Computed values

V_O with added F near the a-HfO2/a-SiO2 interface (5.5 Å into the amorphous SiO2 from interface 1) was studied in DFT (r2SCAN) (remark: one site in one model; a metastable level in HSE06; the same calculation in HSE06 missed its lab check), where its transition level above valence band of amorphous HfO2 (+1/0) equals 3.68 eV and its transition level above valence band of amorphous HfO2 (0/-1) equals 2.94 eV.